fcc iridium (Fm$\bar{3}$m), Ag on a lattice site (Ag$_{Ir}$) by RPBE (remark: the same calculation in PBEsol missed its lab check) → defect relaxation volume 2.7 Å³, strain derivative of the formation energy under tensile biaxial strain in the (111) plane -83 meV/%, dE_f/dε (uniaxial stress ∥ [100], tensile ε > 0) -25 meV/%
2H-aluminium nitride, Si substitutional on Al (Si$_{Al}$), lowest-energy configuration for each charge state by HSE06 (remark: not checked against measurements) → relaxation volume (charge state -1, electron reservoir at the VBM) 3.2 Å³, relaxation volume (charge state -1, electron reservoir at the CBM) -3.8 Å³, strain derivative of the defect formation energy, dE_f/dε, for biaxial tension in the (001) plane, q = -1, E$_F$ at the VBM -108 meV/%, strain derivative of the defect formation energy for uniaxial stress along [100] (tensile strain positive), charge state -1, E$_F$ at the VBM, minimum over defect orientations -52 meV/%, maximum strain derivative of the defect formation energy over orientations, uniaxial tension along [100], charge state -1, Fermi level at the VBM -11 meV/%
theta-tantalum(III) nitride (P$\bar{6}$m2), Ir substitutional on Ta (Ir$_{Ta}$) by PBEsol (remark: not checked against measurements) → defect relaxation volume 1.1 Å³, strain derivative of the formation energy under tensile biaxial strain in the (001) plane -34 meV/%, dE_f/dε (uniaxial stress ∥ [100], tensile ε > 0) -12 meV/%
B2 nickel monoaluminide (Pm$\bar{3}$m), S substitutional on Ni (S$_{Ni}$) by PBEsol (remark: not checked against measurements) → defect relaxation volume 6.6 Å³, strain derivative of the formation energy under tensile biaxial strain in the (001) plane -50 meV/%, dE_f/dε (uniaxial stress ∥ [100], tensile ε > 0) -15 meV/%
rutile tin(IV) oxide (P4$_2$/mnm), Ru substitutional on Sn (Ru$_{Sn}$), lowest-energy configuration for each charge state by HSE06 (remark: not checked against measurements) → relaxation volume (charge state +1, electron reservoir at the VBM) -5.4 Å³, relaxation volume (charge state +1, electron reservoir at the CBM) 3.4 Å³
InGaZnO4 (P2/m), interstitial N, with its cations ordered, in the lowest form on its migration path by HSE06 (remark: a rival form or path lies close; not checked against measurements) → relaxation volume (charge state -1, electron reservoir at the VBM) 10.5 Å³, relaxation volume (charge state -1, electron reservoir at the CBM) 6.8 Å³
argutite (germanium(IV) oxide), As substitutional on Ge (As$_{Ge}$), lowest-energy configuration for each charge state by HSE06 (remark: not checked against measurements) → relaxation volume (charge state +1, electron reservoir at the VBM) -0.8 Å³, relaxation volume (charge state +1, electron reservoir at the CBM) 7.7 Å³, strain derivative of the defect formation energy, dE_f/dε, for biaxial tension in the (001) plane, q = +1, E$_F$ at the VBM 2 meV/%, strain sensitivity of the charged-state formation energy at the VBM, q = +1, uniaxial tensile stress along [100], signed per unit tensile strain 0 meV/%
bcc columbium, Mn–vacancy pair (V$_{Nb}$–Mn$_{Nb}$), in the lowest-energy configuration along its migration path by r²SCAN (remark: the same calculation in PBEsol missed its lab check) → defect relaxation volume -11.9 Å³
Hf2Si (I4/mcm), Hf vacancy by r²SCAN → Ω$_{rel}$ (supercell size: 96 sites) -2.9 Å³
MgO (Fm-3m), Y on Mg's site, in its lowest form at each charge by r²SCAN (remark: not checked against measurements) → relaxation volume (charge state +1, electron reservoir at the VBM) 13.0 Å³, relaxation volume (charge state +1, electron reservoir at the CBM) 22.8 Å³, strain derivative of the defect formation energy, dE_f/dε, for biaxial tension in the (001) plane, q = +1, E$_F$ at the VBM -187 meV/%, strain sensitivity of the charged-state formation energy at the VBM, q = +1, uniaxial tensile stress along [110], signed per unit tensile strain -89 meV/%
wurtzite GaN (P63mc), interstitial W, in its lowest form at each charge by HSE06 (remark: not checked against measurements) → relaxation volume (charge state +3, electron reservoir at the VBM) 21.3 Å³, relaxation volume (charge state +3, electron reservoir at the CBM) 39.6 Å³, strain derivative of the defect formation energy, dE_f/dε, for biaxial tension in the (001) plane, q = +3, E$_F$ at the VBM -491 meV/%, strain derivative of the defect formation energy for uniaxial stress along [100] (tensile strain positive), charge state +3, E$_F$ at the VBM, minimum over defect orientations -185 meV/%, maximum strain derivative of the defect formation energy over orientations, uniaxial tension along [100], charge state +3, Fermi level at the VBM -158 meV/%
zinc-blende indium monophosphide (F$\bar{4}$3m), P antisite on the In site (P$_{In}$), lowest-energy configuration for each charge state by r²SCAN → relaxation volume (charge state +1, electron reservoir at the VBM) -9.7 Å³, relaxation volume (charge state +1, electron reservoir at the CBM) 4.0 Å³, strain derivative of the defect formation energy, dE_f/dε, for biaxial tension in the (001) plane, q = +1, E$_F$ at the VBM 38 meV/%, strain derivative of the defect formation energy for uniaxial stress along [110] (tensile strain positive), charge state +1, E$_F$ at the VBM, minimum over defect orientations -3 meV/%, maximum strain derivative of the defect formation energy over orientations, uniaxial tension along [110], charge state +1, Fermi level at the VBM 41 meV/%
copper dialuminide (I4/mcm), Ag substitutional on Cu (Ag$_{Cu}$) by r²SCAN → Ω$_{rel}$ (supercell size: 192 sites) 9.4 Å³, shortest defect–Cu distance 2.47 angstrom, QTAIM charge of the Ag defect atom -2.21 e
anatase (titanium(IV) oxide), Ge substitutional on Ti (Ge$_{Ti}$), lowest-energy configuration for each charge state by r²SCAN (remark: not checked against measurements) → relaxation volume in charge state 0 -2.5 Å³, dE_f/dε for biaxial strain in the (001) plane, tension positive, q = 0 40 meV/%, strain coefficient of the formation energy for uniaxial stress along [100], tension positive, charge state q = 0 16 meV/%
hexagonal lanthanum sesquioxide (P$\bar{3}$m1), vanadium substitutional on La, lowest-energy configuration for each charge state by DD-r²SCAN (remark: not checked against measurements) → relaxation volume (charge state +1, electron reservoir at the VBM) -1.4 Å³, relaxation volume (charge state +1, electron reservoir at the CBM) -0.9 Å³
fcc nickel, Pd on a lattice site (Pd$_{Ni}$) by PBEsol (remark: the same calculation in RPBE missed its lab check) → defect relaxation volume 4.8 Å³, strain derivative of the formation energy under tensile biaxial strain in the (111) plane -97 meV/%, dE_f/dε (uniaxial stress ∥ [100], tensile ε > 0) -19 meV/%